Calculated properties

Cd3HgSeS2Te (Cm) by PET-MAD-S 1.6 (machine-learned potential) => Voigt–Reuss–Hill shear modulus 14.15 GPa, Young's modulus (Voigt–Reuss–Hill average) 38.65 GPa, maximum phonon frequency at Γ (simulation cell) 260.7 1/cm, energy of mixing ΔE_mix (reference states: Cd₃HgSe₃Te and Cd₃HgS₃Te, both in space group Cm) -0.813 meV per atom, Poisson's ratio (Hill) 0.365, polycrystalline longitudinal sound velocity 3.372 km s⁻¹
NaAsS₂ (Cc) by PET-OMat-S (machine-learned potential) => Voigt–Reuss–Hill shear modulus 11.49 GPa, Young's modulus (Voigt–Reuss–Hill average) 27.79 GPa, Poisson's ratio (Hill) 0.209, polycrystalline longitudinal sound velocity 3.398 km s⁻¹, polycrystalline transverse sound velocity 2.061 km s⁻¹, Debye temperature from elastic wave velocities 232.3 K
In₃AlAs₃Sb (R3m) by DFT-PBEsol => Voigt–Reuss–Hill shear modulus 25.06 GPa, Young's modulus (Voigt–Reuss–Hill average) 65.14 GPa, elastic stiffness c11 90.16 GPa, elastic stiffness c12 38.96 GPa, elastic stiffness c13 31.77 GPa, elastic stiffness c33 102.4 GPa
NbW₂MoB₄ (niobium tungsten molybdenum boride) (Amm2) by PET-MAD-S 1.6 (machine-learned potential) => Voigt–Reuss–Hill shear modulus 172.7 GPa, Young's modulus (Voigt–Reuss–Hill average) 423.2 GPa, Poisson's ratio (Hill) 0.226, polycrystalline longitudinal sound velocity 6.434 km s⁻¹, polycrystalline transverse sound velocity 3.831 km s⁻¹, Debye temperature from elastic wave velocities 575.2 K
YAgHfS₄ (yttrium silver hafnium sulfide) (Imma) by PET-OMAD-S+D3(BJ) (machine-learned potential) => Voigt–Reuss–Hill shear modulus 23.55 GPa, Young's modulus (Voigt–Reuss–Hill average) 64.12 GPa, Poisson's ratio (Hill) 0.362, polycrystalline longitudinal sound velocity 4.452 km s⁻¹, polycrystalline transverse sound velocity 2.072 km s⁻¹, Debye temperature from elastic wave velocities 248.8 K
HfCuGa intermetallic (P-6m2) by SevenNet-l3i5 (machine-learned potential) => Voigt–Reuss–Hill shear modulus 35.64 GPa, Young's modulus (Voigt–Reuss–Hill average) 98.05 GPa, elastic stiffness c11 178.6 GPa, elastic stiffness c12 104.1 GPa, elastic stiffness c13 114.8 GPa, elastic stiffness c33 156.5 GPa
YSc₂In₂N₅ (yttrium scandium indium nitride) (Cm) by MACE-MPA-0 (machine-learned potential) => Voigt–Reuss–Hill shear modulus 105.8 GPa, Young's modulus (Voigt–Reuss–Hill average) 261.3 GPa, Poisson's ratio (Hill) 0.235, polycrystalline longitudinal sound velocity 7.008 km s⁻¹, polycrystalline transverse sound velocity 4.122 km s⁻¹, Debye temperature from elastic wave velocities 582.0 K
Cs₂AgI (cesium silver iodide) (P4/mmm) by SevenNet-l3i5 (machine-learned potential) => Voigt–Reuss–Hill shear modulus 4.73 GPa, Young's modulus (Voigt–Reuss–Hill average) 12.46 GPa, elastic stiffness c11 17.71 GPa, elastic stiffness c12 6.64 GPa, elastic stiffness c13 7.08 GPa, elastic stiffness c33 26.41 GPa